Computed values

| Compound | Symmetry | System | Functional | Remark | Result |
|---|---|---|---|---|---|
| tetragonal NaAlI₄ | I-4 | (100) face, film thickness 7.1 Å | HISS+SOC | - | electron affinity 2.08 eV |
| VPtSe4 | - | P substituting for Se (site 3 of 4) in a sheet, 12.5% P | DFT-r2SCAN | - | net spin moment of the cell 1 μB; largest spin moment on one atom 0.766 μB |
| La4PbGeI4 | C2/m | - | PBE0 | - | calculated band gap 1.12 eV |
| triclinic Nb₄Pt₅Sn₅ | P1 | Zn substitutional on Pt (Zn_Pt) (7-fold site), 1 out of 10 | DFT-r2SCAN | - | lattice constant a 6.262 Å; lattice constant b 7.615 Å; lattice constant c 7.585 Å; mean distance from the doped site to its 7 nearest neighbours 2.689 Å; change in volume per atom 0.148 % |
| hexagonal Y₆GaSb₂ | P-62m | (10-10) face, film thickness 7.1 Å | DFT-PBEsol | - | surface energy 1.06 J/m² |
| tetragonal LaAg₂Al₂ | I4/mmm | (100) face, film thickness 4.5 Å | SOGGA | - | calculated band gap 0.00 eV |
| Rb3BiS4 | I-43m | - | DFT-r2SCAN | - | volume 33.2 Å³ per atom |
| Mo₂Te₃Se | - | nanosheet | DFT-HSE06 | doubtful | ionization potential 5.15 eV |